When the neutral Va_N defect (next to 2 Ge and 1 Si) in SnGe4SiN8 (space group I-4) (supercell of 28 atoms) is calculated with HSE06, the mean outward shift of the defect site's first shell of neighbours is -0.006 Å and the largest shift of a host atom is 0.212 Å.

We ran MGGAC on Ag3Zn3Al2 (space group C2/m) and found that its density of states within about 0.4 eV of the Fermi level is 0.238 states/eV per atom.